Computed values

## RbU(PO4)2 (space group P-3m1)
r2SCAN+U results
average Bader charge of Rb: 0.92 e
average Bader charge of U: 3.05 e
average Bader charge of P: 3.87 e
average Bader charge of O: -1.46 e

## LiScGeO₄ (space group Pnma)
r2SCAN results
average Bader charge of Li: 0.91 e
average Bader charge of Sc: 2.16 e
average Bader charge of Ge: 2.41 e
average Bader charge of O: -1.37 e

## YP₅ (space group P2₁/m)
r2SCAN results
average Bader charge of Y: 1.89 e
average Bader charge of P: -0.38 e

## C₄H₁₂O₃P₂ (space group C2/c)
r2SCAN+rVV10 results
average Bader charge of C: -0.79 e
average Bader charge of H: 0.08 e
average Bader charge of P: 3.42 e
average Bader charge of O: -1.55 e